Q: What does PBEsol on r2SCAN geometries give for Cr migration by the vacancy mechanism in V2AlC (P63/mmc) (on Al's site, paired with a vacancy of Al)?
A: The magnetic moment of Cr in the lowest-energy state is 1.43 Bohr magnetons.

Q: What does DFT-r2SCAN give for chromium interstitial migration in zirconium boride (ZrB₂) (#191)?
A: The magnetic moment of Cr in the lowest-energy state is 2.23 Bohr magnetons, the defect-induced volume change upon relaxation, lowest-energy state is 25.4 Å3 and the shortest Cr-B distance in the lowest-energy state is 1.99 Å.